SrNi2Si2N (I4/mmm); OFR2; DOS within ~0.4 eV of EF: 0.356 states/eV per atom